DFT results

r2SCAN meta-GGA run on ordered Mg0.125Zn0.875O (C2/m, No. 12), neutral O monovacancy (V(O)) (site 2 of 4), 48-atom supercell, referenced to the pure elements finished: formation energy E_f = 4.94 eV
DFT-LDA run on InGa3Al4As8 (C2, No. 5), neutral Ga monovacancy (V(Ga)) (site 2 of 2), 32-atom supercell, referenced to the pure elements (remark: doubtful: it includes the strain energy of another functional's geometry) finished: formation energy E_f = 3.44 eV
PET-OMAD-S (machine-learned potential) run on Bi2Se3 (P21/m, No. 11), neutral Bi monovacancy (V(Bi)) (site 1 of 2), 40-atom supercell, Se-rich conditions finished: formation energy E_f = 1.22 eV
HSE06 hybrid DFT run on WRuNi2 (P4/mmm, No. 123), neutral H in an interstitial position (H(i)), 32-atom supercell, referenced to the pure elements (remark: doubtful: it includes the strain energy of another functional's geometry) finished: formation energy E_f = 0.18 eV
SevenNet-l3i5 (machine-learned potential) run on TaNb6MoC4 (P3m1, No. 156), neutral Nb monovacancy (V(Nb)) (site 5 of 6), 48-atom supercell, referenced to the pure elements finished: formation energy E_f = 4.10 eV
DFT (PBEsol) run on Rb5Hg19 (I4/m), neutral Rb vacancy (16-fold site), 24-atom cell, Rb-rich finished: formation energy E_f = 1.54 eV
optPBE-vdW run on Nb13Au3 (Pmmm), neutral Au-on-Nb antisite (site 3 of 6), 32-atom cell, Nb-rich (remark: doubtful: it includes the strain energy of another functional's geometry) finished: formation energy E_f = 0.57 eV
r2SCAN meta-GGA run on PbTe2 (Pa-3, No. 205), neutral Pb monovacancy (V(Pb)), 24-atom supercell, Pb-rich conditions finished: formation energy E_f = 1.84 eV
rVV10 run on InGaSSe (R3m, No. 160), neutral In monovacancy (V(In)) (next to 1 Ga and 3 S), 32-atom supercell, referenced to the pure elements (remark: doubtful) finished: formation energy E_f = 2.99 eV
PET-MAD-S 1.6 (machine-learned potential) run on PtCu2Al (C2/m, No. 12), neutral Cu on the Pt site (Cu(Pt)), 36-atom supercell, referenced to the pure elements finished: formation energy E_f = 1.25 eV
DFT (PBEsol) run on La2NiZnO6 (C2/m, No. 12), neutral Ni monovacancy (V(Ni)), 40-atom supercell, referenced to the pure elements (remark: doubtful) finished: formation energy E_f = 6.46 eV
PET-MAD-S 1.6 (machine-learned potential) run on Zr3Nb2N5 (C2/m, No. 12), neutral Nb on the Zr site (Nb(Zr)) (site 1 of 2), 30-atom supercell, referenced to the pure elements finished: formation energy E_f = 1.65 eV
vdW-DF run on ZrTiTe4 (P2/m), neutral N interstitial, 48-atom cell, from the pure elements (remark: doubtful: it includes the strain energy of another functional's geometry) finished: formation energy E_f = 0.17 eV
HSE06 hybrid DFT run on Y2IrNi (Fm-3m, No. 225), neutral Ni monovacancy (V(Ni)), 32-atom supercell, referenced to the pure elements (remark: doubtful: it includes the strain energy of another functional's geometry) finished: formation energy E_f = 0.19 eV
PET-MAD-S 1.6 (machine-learned potential) run on ordered CdSe0.5Te0.5 (Cm, No. 8), neutral interstitial Cd (Cd(i)), 32-atom supercell, referenced to the pure elements finished: formation energy E_f = 1.50 eV
DFT-LDA run on MgLa14Bi (P4/mmm, No. 123), neutral Mg on the La site (Mg(La)) (site 5 of 5), 32-atom supercell, referenced to the pure elements (remark: doubtful: it includes the strain energy of another functional's geometry) finished: formation energy E_f = 0.29 eV